When a polar o-phase (Pca21) HfO2 (010) film with 6 layers of metal ions and vacuum on both sides (polar axis [001], HCl-covered surfaces (1 HCl/26 Å² each)) is calculated with r2SCAN+rVV10 (remark: not checked against measurements), the mean metal–ligand bond length of surface OH species attached to 2 metal centres is 2.08 angstrom and the avg. OH Bader charge (at the surface, bound to 2 cations) is -0.66 e.
We ran r2SCAN+rVV10 on a free-standing (011) film of 8 cation layers cut from monoclinic (P21/c) ZrO2 (with 3 NH3 taken up on each face per 38 Å² cell) (remark: not checked against measurements) and found that its mean metal–ligand bond length of surface OH species attached to 2 metal centres is 2.21 angstrom and its avg. OH Bader charge (at the surface, bound to 2 cations) is -0.71 e.
When a slab model of the tetragonal Hf0.5Zr0.5O2 (101) surface (P42/nmc, free-standing, 5 cation layers) (indexed using lattice parameters 3.6, 3.6 and 5.2 Å, alternating planes of hafnium and zirconium, uptake of 2 H2O per 45 Å² cell on each face) is calculated with r2SCAN+rVV10 (remark: not checked against measurements; it may have no barrier to the lower form; sensitive to the arrangement of H; only metastable), the average bond length of 2-fold cation-coordinated OH at the termination with the lower vacuum level is 2.21 angstrom and the average Bader charge of OH bonded to 2 cations on the surface with the lower vacuum level is -0.70 e.